DFT results

At the RPBE level, the Nb2CH2(0001) surface (No. 164) shows a DFT-RPBE CO adsorption energy of -0.66 eV.

At the RPBE level, the Sb8Te3(01-111) surface (No. 166) shows a DFT-RPBE CO adsorption energy of -0.01 eV.

At the RPBE level, the (010) surface of Hf3GaN (Cmcm) shows a DFT-RPBE CO adsorption energy of -2.60 eV.

According to RPBE, the Li4GaGe(010) surface (No. 38) has a DFT-RPBE CO adsorption energy of -0.64 eV.

At the RPBE level, the Zr3AlN(130) surface (No. 63) shows a DFT-RPBE CO adsorption energy of -2.40 eV.

According to RPBE, the zircon gadolinium orthovanadate(100) surface has a DFT-RPBE CO adsorption energy of -0.16 eV, a DFT-RPBE H2O adsorption energy of -0.50 eV and an E_ads(CO) − E_ads(H2O) (RPBE) of 0.35 eV.

According to RPBE, the La2Ru(001) surface (No. 62) (slab: large) has a DFT-RPBE CO adsorption energy of -1.928 eV.

According to RPBE, the (110) surface of WRu2Zn (Fm-3m) has a DFT-RPBE CO adsorption energy of -1.84 eV.

According to RPBE, the HfZr4N(100) surface (No. 15) has a DFT-RPBE CO adsorption energy of -3.756 eV.

According to RPBE, the (10-10) surface of K2Ni12As7 (P-6) has a DFT-RPBE CO adsorption energy of -1.49 eV.

According to RPBE, the δ-AuSn(10-10) surface has a DFT-RPBE CO adsorption energy of -0.02 eV, a DFT-RPBE COOH adsorption energy of -0.03 eV and an E_ads(CO) − E_ads(COOH) (RPBE) of 0.02 eV.

According to RPBE, the Ta2CAs(0001) surface (No. 194) has a DFT-RPBE CO adsorption energy of -1.10 eV.

At the RPBE level, the PtTl(10-10) surface (No. 194) (remark: relaxed again to a volume 9% larger than its try's) shows a DFT-RPBE CO adsorption energy of -1.26 eV, a DFT-RPBE COOH adsorption energy of -0.19 eV and an E_ads(CO) − E_ads(COOH) (RPBE) of -1.07 eV.

According to RPBE, the (100) surface of Zr4BN3 (Pm-3m) has a DFT-RPBE CO adsorption energy of -1.223 eV.

At the RPBE level, the (100) surface of CeMgRu (C2/m) (slab: large) shows a DFT-RPBE CO adsorption energy of -1.18 eV.

At the RPBE level, the TaMoN(100) surface (No. 129) (slab: large) shows a DFT-RPBE CO adsorption energy of -2.554 eV.

According to RPBE, the Pd3Se4(111) surface (No. 227) has a DFT-RPBE CO adsorption energy of -0.94 eV, a DFT-RPBE COOH adsorption energy of -0.27 eV and an E_ads(CO) − E_ads(COOH) (RPBE) of -0.67 eV.

According to RPBE, the ZnSnBiSb(0001) surface (No. 160) (remark: relaxed again to a volume 10% larger than its try's) has a DFT-RPBE CO adsorption energy of -0.01 eV, a DFT-RPBE COOH adsorption energy of 0.33 eV and an E_ads(CO) − E_ads(COOH) (RPBE) of -0.34 eV.

According to RPBE, the B2 IrAl(110) surface (No. 221) has a DFT-RPBE CO adsorption energy of -1.871 eV.

At the RPBE level, MgSc6S8 (P-1) shows a DFT-RPBE CO adsorption energy of -0.52 eV.

According to RPBE, CaNbO3 (Pnma) (remark: −1.34 eV and −1.56 eV on other faces) has a DFT-RPBE CO adsorption energy of -1.177 eV.

At the RPBE level, the (111) surface plane of auricupride (Cu3Au) shows a DFT-RPBE CO adsorption energy of -0.43 eV, a DFT-RPBE COOH adsorption energy of 0.11 eV and an E_ads(CO) − E_ads(COOH) (RPBE) of -0.54 eV.

According to RPBE, the ScHf2N3(10-12) surface (No. 164) has a DFT-RPBE CO adsorption energy of -0.61 eV.

According to RPBE, the GdIrSb(100) surface (No. 62) (slab: large) has a DFT-RPBE CO adsorption energy of -1.615 eV.

At the RPBE level, Ru5Si3 (Pbam) shows a DFT-RPBE CO adsorption energy of -1.772 eV.

At the RPBE level, the Sc2Ir6B(111) surface (No. 225) shows a DFT-RPBE CO adsorption energy of -2.135 eV.

At the RPBE level, the CaPdPb(210) surface (No. 62) shows a DFT-RPBE CO adsorption energy of -0.81 eV.

According to RPBE, the (001) surface of Ta4Nb2W3 (I4/mmm) (slab: large) has a DFT-RPBE CO adsorption energy of -3.272 eV.

At the RPBE level, the Bi3S4(0001) surface (No. 166) shows a DFT-RPBE CO adsorption energy of -0.01 eV, a DFT-RPBE COOH adsorption energy of 0.06 eV and an E_ads(CO) − E_ads(COOH) (RPBE) of -0.07 eV.

According to RPBE, the (121) surface of Ni4Si (I4/m) has a DFT-RPBE CO adsorption energy of -1.70 eV.

At the RPBE level, the tetragonal iron hemiboride(211) surface shows a DFT-RPBE CO adsorption energy of -1.68 eV, a DFT-RPBE COOH adsorption energy of -0.94 eV and an E_ads(CO) − E_ads(COOH) (RPBE) of -0.75 eV.

At the RPBE level, the CuSnPSe(0001) surface (No. 160) (remark: relaxed again to a volume 8% larger than its try's) shows a DFT-RPBE CO adsorption energy of -0.51 eV, a DFT-RPBE COOH adsorption energy of 0.42 eV and an E_ads(CO) − E_ads(COOH) (RPBE) of -0.93 eV.